Calculated properties

CaZr4S8 in R-3m by DFT-r2SCAN -> Drude plasma energy ħΩ_p 2.87 eV, Fermi-surface rms average of v_F 4.51 ×10⁵ m/s, interconnect figure of merit ρλ 27.7 ×10⁻¹⁶ Ω m², smallest intraband plasma frequency 1.31 eV, maximum plasma energy ħω_p 3.39 eV, resistivity–mean free path product along the best axis 20.1 ×10⁻¹⁶ Ω m²
Cs2CeI4Br2 in C2/m by r2SCAN+rVV10 -> mass density 4.61 g cm⁻³
CsSb in P212121, 121Sb Mössbauer spectrum by r2SCAN+rVV10 -> mean isomer shift δ with respect to InSb -0.51 mm/s
Tl2FeCl3F in Immm by r2SCAN+U+rVV10 -> net spin moment 0.00 μ_B/atom
Sc4CoCu2Zn in R-3m by DFT-r2SCAN -> magnetisation μ_0M 0.034 T, spin polarization of the density of states at the Fermi level -17 %
Sc4AsSe3 in I4/mmm by DFT-r2SCAN -> formation energy from the elements -1.79 eV atom⁻¹
AgAuSe2 in C2/m by DFT-r2SCAN -> mean Bader charge on silver atoms 0.35 e, mean Bader charge on gold atoms 0.17 e, mean Bader charge on selenium atoms -0.26 e
MgFe2O4 in Fd-3m by r2SCAN+U -> electron effective mass m* 2.50 m₀
PdGeTeS2 in C2/m by r2SCAN+rVV10 -> normalized first moment of the occupied Te 5s projected density of states about the VBM -11.07 eV, number of 5p electrons per tellurium atom in filled states 4.0, normalized first moment of the occupied Te 5p projected density of states about the VBM -2.72 eV, number of 3p electrons per sulfur atom in filled states 4.5, normalized first moment of the occupied S 3p projected density of states about the VBM -2.99 eV
HfCuGa2 in P4/mmm by DFT-r2SCAN -> 5d-projected local density of states at the Fermi level per eV per hafnium atom 0.63, 3d-projected local density of states at the Fermi level per eV per copper atom 0.12, 4s-projected local density of states at the Fermi level per eV per gallium atom 0.015, 4p-projected local density of states at the Fermi level per eV per gallium atom 0.15
C16H30Si2 in P-1 by DFT-HSE06 -> computed lowest direct bandgap 4.94 eV, computed band gap including spin-orbit coupling 4.85 eV
FeBr3 in P1 by r2SCAN+U+rVV10 -> computed electronic band gap 1.80 eV
In3ICl2 in I4/mmm by r2SCAN+rVV10 -> electron effective mass in the ab plane 0.39 m₀, effective electron mass in the c direction 0.30 m₀
Pu2O(PO4)2 in C2221 by r2SCAN+U -> magnitude of the spin contribution to the plutonium magnetic moment in the presence of SOC 3.26 μB, net spin moment with SOC 7.70 μB per formula unit
Fr2TlVF6 in R-3m by r2SCAN+U -> average volume of francium atoms by Bader partitioning 38.0 Å^3, average volume of thallium atoms by Bader partitioning 26.8 Å^3, average volume of vanadium atoms by Bader partitioning 7.7 Å^3, average volume of fluorine atoms by Bader partitioning 15.2 Å^3
Cs2Pa2S5 in Cmce by r2SCAN+rVV10 -> formation energy from the elements -1.85 eV atom⁻¹